Formula  Case  Functional  Remark  Result
(101)-oriented α-cristobalite SiO2 with a single-silanol surface concentration of 4.9 × 10¹⁴ cm⁻²  C atom (in C7H9Ru; bonded to 2 H and 2 C) of the adsorbed product of the step O-H* + Ru(EtCp)(dmpd) → O-Ru(EtCp)* + Hdmpd (dmpd = 2,4-dimethylpentadienyl), coverage 0.61 per nm²  HSE06 ΔSCF on r2SCAN+rVV10 geometries  not checked against measurements; the product may have lower forms  core-level C 1s binding-energy shift (relative to C bonded to 2 H and 2 C in gaseous Ru(EtCp)(dmpd)) 0.18 eV
bare Ru(0001)  C atom (in CH3; bonded to 3 H, and to 3 Ru of the surface) of reacted Hf(MeCp)2Me(OMe) (split into C13H17HfO (on Ru) and CH3 (on Ru)), coverage 0.63 per nm²  PBEsol ΔSCF on r2SCAN+rVV10 geometries  not checked against measurements; other products may be lower  core-level C 1s binding-energy shift (relative to C bonded to 3 H and Hf in gaseous Hf(MeCp)2Me(OMe), after adding the adsorbate-free surface's work function) 1.23 eV